{"compound": "PbSb2O6-type strontium metaantimonate", "space_group": "P3̄1m, No. 162", "method": "r2SCAN", "shear modulus [GPa]": 50, "Young's modulus [GPa]": 130}
{"compound": "thorium (Th)", "space_group": "Fm3̄m, No. 225", "observed": "shear modulus = 26.89 GPa (cubic, 298 K), Young's modulus = 71 GPa (298 K)", "method": "r2SCAN", "shear modulus [GPa]": 41.5, "Young's modulus [GPa]": 99.8}
{"compound": "Sc₅In₂Si", "space_group": "I4/mcm, No. 140", "method": "r2SCAN", "shear modulus [GPa]": 37, "Young's modulus [GPa]": 95}
{"compound": "LaNi₂Al₅", "space_group": "Immm, No. 71", "method": "r2SCAN", "shear modulus [GPa]": 67, "Young's modulus [GPa]": 165}
{"compound": "Zr₂IrZn", "space_group": "P2₁/m, No. 11", "method": "r2SCAN", "shear modulus [GPa]": 54, "Young's modulus [GPa]": 143}
{"compound": "vanadium antimonate (VSbO₄)", "space_group": "I4₁md, No. 109", "method": "r2SCAN", "shear modulus [GPa]": 111, "Young's modulus [GPa]": 284}
{"compound": "Hf₂TiN₃", "space_group": "P3̄m1, No. 164", "method": "r2SCAN", "shear modulus [GPa]": 175, "Young's modulus [GPa]": 433}
{"compound": "PrRh₂Ge₂", "space_group": "I4/mmm, No. 139", "method": "r2SCAN", "shear modulus [GPa]": 72, "Young's modulus [GPa]": 182}
{"compound": "ordered ZnSe₀.₂₅S₀.₇₅", "space_group": "I4̄2m, No. 121", "method": "r2SCAN", "shear modulus [GPa]": 34, "Young's modulus [GPa]": 89}
{"compound": "Li2NiSn2", "space_group": "I41/amd", "method": "r2SCAN", "shear modulus [GPa]": 34, "Young's modulus [GPa]": 85}
{"compound": "Pb2CrO5", "space_group": "C2/m", "method": "r2SCAN+rVV10", "shear modulus [GPa]": 19, "Young's modulus [GPa]": 49}
{"compound": "CaBe2Ge2-type GdIr₂Si₂", "method": "r2SCAN", "shear modulus [GPa]": 74, "Young's modulus [GPa]": 196}
{"compound": "Co₃Ir₂", "space_group": "C2/m, No. 12", "method": "r2SCAN", "shear modulus [GPa]": 103, "Young's modulus [GPa]": 267}
{"compound": "Zr2MoIn", "space_group": "Fm-3m", "method": "r2SCAN", "shear modulus [GPa]": 37, "Young's modulus [GPa]": 101}
{"compound": "NbSn₂", "space_group": "Fddd, No. 70", "method": "PBEsol", "shear modulus [GPa]": 52, "Young's modulus [GPa]": 135}
{"compound": "BaMgO₂", "space_group": "P3₁21, No. 152", "method": "r2SCAN", "shear modulus [GPa]": 43, "Young's modulus [GPa]": 110}